Computed values

PBE0-D3(BJ) on r2SCAN+rVV10 geometries gives one He atom in GeSe2 glass (at the bottleneck of one simulation cell, centered 2.21 Å from the nearest atom of the unperturbed glass, shortest guest–host contact He···Se 2.81 Å) (remark: not checked against measurements; a learned potential made the glass) an activation energy of permeability (peak of the lowest-barrier path across the glass, gas-phase reference) of 0.28 eV and a diffusion activation energy E_D (maximum along the most favourable pathway through the glass, measured from the most stable site) of 0.31 eV. r2SCAN on r2SCAN+rVV10 geometries gives one N2 molecule in amorphous La2Si2O7 (at one cell's bottleneck, centred 1.74 Å from the nearest atom of the undisturbed glass, closest contact N to O 2.43 Å) (remark: not checked against measurements; a learned potential made the glass; bonds of the glass change; what the saddle joins is unconfirmed; a lower path may be missing; the top is approximate, as no saddle converged) an activation energy of permeability (peak of the lowest-barrier path across the glass, gas-phase reference) of 2.77 eV and a diffusion activation energy E_D (maximum along the most favourable pathway through the glass, measured from the most stable site) of 2.68 eV. r2SCAN+rVV10 gives one triplet O2 molecule in Ta2O5 glass (at the bottleneck in one periodic cell, closest contact 2.29 Å between O of the gas and O of the glass, opening centred 2.19 Å from the nearest atom of the undisturbed structure) (remark: not checked against measurements; a learned potential made the glass; bonds of the glass change; the search can miss sites where the gas takes an electron or reacts; the gas only turns or shifts at the saddle; the top is approximate, as no saddle converged) an activation energy of permeability (peak of the lowest-barrier path across the glass, gas-phase reference) of 2.02 eV, a diffusion activation energy E_D (maximum along the most favourable pathway through the glass, measured from the most stable site) of 2.02 eV and a zero-point energy correction to the permeation barrier of 0.05 eV. r2SCAN on r2SCAN+rVV10 geometries gives one triplet O2 molecule in amorphous Hf2Si2O5N2 (at one cell's bottleneck, centred 1.23 Å from the nearest atom of the undisturbed glass, closest contact O to Hf 2.16 Å) (remark: not checked against measurements; a learned potential made the glass; bonds of the glass change; the search can miss sites where the gas takes an electron or reacts; for the intact gas, which may also react with the glass; what the saddle joins is unconfirmed; the gas is partly an ion, which semilocal DFT favours; some of the gas's spin passes to the glass; the top is approximate, as no saddle converged) an activation energy of permeability (peak of the lowest-barrier path across the glass, gas-phase reference) of 2.64 eV and a diffusion activation energy E_D (maximum along the most favourable pathway through the glass, measured from the most stable site) of 2.83 eV.